crystal & symmetry & case & functional & remark & result \\
\hline
non-crystalline In-Zn oxide of metal composition In:Zn = 5:1 & - & Zn atom (bonded to 5 O; to 4 O without the defect; 2.72 Å from the defect) at an O vacancy holding two H (charge 0; as two H on metals; the missing O was bonded to 2 In and 1 Zn; nearest metals Zn at 2.0 Å, In at 2.2 Å, In at 2.5 Å, Zn at 2.7 Å and In at 3.5 Å) & r²SCAN & such values missed their lab check; a learned potential made the glass; includes a lasting rearrangement of the glass & electric quadrupole interaction constant C_Q(⁶⁷Zn) -17.2 MHz; EFG asymmetry parameter η 0.38 \\
non-crystalline Ga-Zn oxide of metal composition Ga:Zn = 1:1 & - & O atom (bonded to 2 Ga and 2 Zn; 3.92 Å from the defect) at an O vacancy holding two H (charge 0; as two H on metals; the missing O was bonded to 2 Ga and 1 Zn; nearest metals Ga at 1.8 Å, Ga at 1.9 Å, Zn at 2.4 Å, Zn at 2.6 Å and Ga at 3.4 Å) & r²SCAN & not checked against measurements; a learned potential made the glass; includes a lasting rearrangement of the glass; with the core hole its sign may differ & initial-state chemical shift of the O 1s binding energy from its mean in the defect-free film 0.21 eV; initial-state O 1s core-level shift (CLS) from the same atom's binding energy in the pristine structure 0.11 eV \\
diamond cubic Si & Fd-3m & Sb on Si's site next to interstitial Si, net spin 0 μB at charge +1 and 1 μB at charge 0, in a metastable form at charge +1 and 0 & r²SCAN + one-dimensional multiphonon theory with HSE06 coupling & from an extrapolated curve; other routes probably dominate; such values missed their lab check badly, and real capture can be far faster & direct multiphonon electron capture cross-section at 300 K, charge state +1 9.9e-14 cm² \\
gas-phase reaction Hf(vinyl)(OMe)3 → Hf(OMe)3 + vinyl & - & - & a collision-limit estimate on CCSD(T)//PBE0-D3(BJ) & not checked against measurements & maximum possible log10 k∞ at 200 °C, k∞ in s⁻¹ -19.7; maximum possible log10 k∞ at 300 °C, k∞ in s⁻¹ -12.8; maximum possible log10 k∞ at 400 °C, k∞ in s⁻¹ -8.0 \\